LaB₂O₄Cl [P1̄] by r²SCAN -> energy of formation -2.96 eV/atom
Nd5CSe4 [I4/m] by r²SCAN+rVV10 -> energy of formation -1.80 eV/atom
Cs2TaI6 [Fm-3m] by r²SCAN+rVV10 -> energy of formation -1.13 eV/atom
Mo₂NiSb [C2/m] by r²SCAN -> energy of formation 0.17 eV/atom